With r2SCAN, we obtain for NiSn₃(0001) (P6₃/m) (5.9 Å film) (remark: doubtful) a D(E) averaged from about 0.2 eV below to about 0.2 eV above E_F of 0.547 states/eV per atom.
With LDA, we obtain for V₄Cr(101̄1) (R3̄m) (10.3 Å film) a D(E) averaged from about 0.2 eV below to about 0.2 eV above E_F of 1.290 states/eV per atom.